Task: estimate the hybrid DFT (HSE06) result for Cs2RuO4 (Pnma).
Answer: lowering of the HSE06 energy gap when all spins are set parallel 0.18 eV and HSE06 energy gap of the FM spin configuration 2.50 eV